DFT results

Q: What does HSE03 give for the (110) surface of SnVTi2 (#123) (thickness t = 7.0 Å)?
A: The density of states within about 0.2 eV of the Fermi level is 0.841 states/eV per atom.

Task: estimate the r²SCAN+SOC result for ZnCuHf (#187).
Answer: density of states within about 0.2 eV of the Fermi level 0.712 states/eV per atom and mean Fermi velocity 4.707 10⁵ m/s

Q: What does PBEsol give for the (11-20) surface of Sn2In2AuSb (#166) (thickness t = 5.4 Å) (remark: doubtful)?
A: The density of states within about 0.2 eV of the Fermi level is 0.574 states/eV per atom.

Q: What does HISS give for the (101) surface of AuPd4Ca5 (#123) (thickness t = 13.7 Å)?
A: The density of states within about 0.2 eV of the Fermi level is 0.370 states/eV per atom.